r²SCAN ΔSCF on r²SCAN+rVV10 geometries run on bare, distorted (100) surface of cubic TaN, C atom (bonded to 3 H and Si) of intact adsorbed SiMe2(NMe2)2, surface coverage 0.65 nm⁻² (remark: not checked against measurements; the thin slab distorts; the surface is metastable, as it has a lower form; partly dissociated, with a bond stretched by over 18%; the slab is probably too thin, so it may be 0.4 eV off) finished: initial-state part of the C 1s shift (relative to C bonded to 3 H and Si in gaseous SiMe2(NMe2)2, after adding the adsorbate-free surface's work function) = 0.79 eV
r²SCAN ΔSCF on r²SCAN+rVV10 geometries run on bare Ru(0001), C atom (bonded to 3 H and C) of intact adsorbed EtCOOH, coverage 0.99 per nm² (remark: not checked against measurements) finished: initial-state part of the C 1s shift (relative to C bonded to 3 H and C in gaseous EtCOOH, after adding the adsorbate-free surface's work function) = 1.01 eV
r²SCAN ΔSCF on r²SCAN+rVV10 geometries run on clean (110) surface of molybdenum, C atom (in C4H10Ga; bonded to 3 H and C; C-C 1.53 Å) of reacted GaEt3 (split into C4H10Ga (on Mo) and C2H5 (on Mo)), surface coverage 0.89 nm⁻² (remark: not checked against measurements; other products may be lower) finished: initial-state part of the C 1s shift (relative to C bonded to 3 H and C in gaseous GaEt3, after adding the adsorbate-free surface's work function) = 0.81 eV
r²SCAN ΔSCF on r²SCAN+rVV10 geometries run on clean (110) surface of RuAl, C atom (in C5H5Mg; bonded to H, 2 C and Mg; one of 5 alike) of reacted MgCp2 (split into C5H5Mg (on Al and Ru) and C5H5 (on Ru)), surface coverage 1.00 nm⁻² (remark: not checked against measurements; other products may be lower) finished: initial-state part of the C 1s shift (relative to C bonded to H, 2 C and Mg in gaseous MgCp2, after adding the adsorbate-free surface's work function) = 0.69 eV
r²SCAN ΔSCF on r²SCAN+rVV10 geometries run on am-Al2O3 with a surface OH concentration of 7.2 per nm², C atom (bonded to H and 2 O) of intact adsorbed HCOOH, surface coverage 0.90 nm⁻² (remark: not checked against measurements; one small patch, and a learned potential made the glass; the surface is metastable, as it has a lower form; at best metastable, as a reacted form is lower) finished: initial-state part of the C 1s shift (relative to C bonded to H and 2 O in gaseous HCOOH) = 1.09 eV
r²SCAN ΔSCF on r²SCAN+rVV10 geometries run on clean (100) surface of TiN, C atom (in C9H24HfN3; bonded to 2 H, N and C; one of 3 alike) of the adsorbed product of the step Hf(NEtMe)4 → Hf(NEtMe)3* + NEtMe*, surface coverage 0.86 nm⁻² (remark: not checked against measurements; the product may have lower forms) finished: initial-state part of the C 1s shift (relative to C bonded to 2 H, N and C in gaseous Hf(NEtMe)4, after adding the adsorbate-free surface's work function) = 0.82 eV
r²SCAN ΔSCF on r²SCAN+rVV10 geometries run on hydroxyl-covered monoclinic HfO2(-111) with OH densities of 2.3 nm⁻² (terminal) and 2.3 nm⁻² (bridging), C atom (in CHO2; bonded to H and 2 O) of reacted HCOOH (split into CHO2 (on Hf) and H (on O)), surface coverage 0.76 nm⁻² (remark: not checked against measurements; other products may be lower) finished: initial-state part of the C 1s shift (relative to C bonded to H and 2 O in gaseous HCOOH) = 0.37 eV
r²SCAN ΔSCF on r²SCAN+rVV10 geometries run on unpassivated silicon (100) in the p(2×2) tilted-dimer structure, C atom (bonded to O and Co, and to Si of the surface) of intact adsorbed Co(CO)3(NO), surface coverage 0.85 nm⁻² (remark: not checked against measurements) finished: initial-state part of the C 1s shift (relative to C bonded to O and Co in gaseous Co(CO)3(NO)) = 0.05 eV